{"compound": "single Bi adatom on monolayer h-BN", "system": "no chemical reaction with the support", "method": "DFT-PBEsol", "remark": "the same calculation in r2SCAN+rVV10 missed its lab check", "binding energy relative to the free atom (positive = bound) [eV]": 0.05}
{"compound": "IrAl", "space_group": "#221", "system": "free-standing [100] nanowire (d = 0.96 nm), 16 atoms/cell, cell formula Al8Ir8, 300 K, I ∥ wire axis", "method": "RPBE on rescaled r²SCAN geometries", "remark": "not checked against measurements", "ballistic conductance G_b with E_F shifted by -0.2 eV [G₀]": 8.97, "ballistic conductance G_b with E_F shifted by -0.1 eV [G₀]": 8.89, "ballistic conductance G_b with E_F shifted by +0.1 eV [G₀]": 6.65, "ballistic conductance G_b with E_F shifted by +0.2 eV [G₀]": 6.69}
{"compound": "a-Si3N4 surface bearing 4.3 NH2 groups and 4.3 NH groups per nm²", "system": "full inhibitor layer of ethanol (bound by EtOH → C2H5O* + H*, opening a bond of the surface), supercell area 1.16 nm², surface density 1.7 molecules per nm²", "method": "r²SCAN+rVV10", "remark": "this method missed its lab check on layers' densities and losses; one more molecule would fit; one patch of a glass that a learned potential made; sensitive to the site; the slab has a lower form; this layer may not form", "mean reaction energy per molecule [eV]": -1.71, "reaction energy for refilling the vacancy left by the most weakly bound molecule [eV]": -1.62}
{"compound": "α-quartz SiO2", "space_group": "#154", "system": "iron at an interstitial site (Fe_{i}), charge +2, spin 2, about C1 symmetry, nucleus: Si with 4 O at 1.58 to 1.67 Å, 2.85 Å from the atom with the most spin, mean of 2 alike", "method": "PBEsol on HSE06 geometries", "remark": "the isotropic part lacks core polarization", "Si-29 contact hyperfine constant [MHz]": -0.62, "²⁹Si anisotropic hyperfine parameter b (with A∥ = a + 2b) [MHz]": -0.63}
{"compound": "cubic Sc2O3", "space_group": "#206", "system": "oxygen-site vacancy (V_{O}), q = 0", "method": "DFT (r2SCAN)", "remark": "leaves out electrons in basins with no nucleus", "average Bader charge of 2 Sc atoms 2.1 Å from the defect center [e]": 1.88, "net Bader charge of one scandium atom located 2.2 Å from the center of the defect, for the lower-valued of 2 kinds of site there [e]": 1.82, "Bader charge of one Sc atom 2.2 Å from the defect center (higher value of the 2 types at that distance) [e]": 1.91, "average Bader charge of 4 O atoms 2.7 Å from the defect center [e]": -1.40, "QTAIM charge of a single O atom 2.8 Å away from the defect centre [e]": -1.40, "average Bader charge of 4 O atoms 3.2 Å from the defect center [e]": -1.39}
{"compound": "the gas-phase dissociative ionization e⁻ + NiClBr → NiBr + Cl⁺ + 2 e⁻", "method": "r²SCAN-D4//ωB97X-D3(BJ)", "remark": "not checked against measurements", "0 K thermochemical threshold energy [eV]": 17.25}
{"compound": "Al5W", "space_group": "#182", "system": "crystal structure from r2SCAN", "method": "LAK + Boltzmann transport with a constant relaxation time", "remark": "the same calculation in r2SCAN missed its lab check on Hall coefficients for a constant mean free path", "normal Hall coefficient at 295 K (low field along a, negative for n-type conduction) [×10⁻¹⁰ m³/C]": -4.54, "ordinary Hall coefficient R_0 in the low-field limit (T = 295 K, H ∥ c, negative for electrons) [×10⁻¹⁰ m³/C]": -0.827, "ordinary ⟨R_H⟩ (295 K, B → 0, orientation average) [×10⁻¹⁰ m³/C]": -3.30}
{"compound": "adsorbate-free Ir (111) facet", "system": "Cl atom (in AlCl2; bonded to Al) of the adsorbed product of the step AlCl3 → AlCl2* + Cl*, adsorbed at a surface density of 0.98 × 10¹⁴ per cm²", "method": "PBEsol ΔSCF on r²SCAN+rVV10 geometries", "remark": "not checked against measurements; the product may have lower forms", "Cl 2p3/2 binding energy shift relative to Cl bonded to Al in gas-phase AlCl3 (work function of the adsorbate-free surface added) [eV]": -2.47}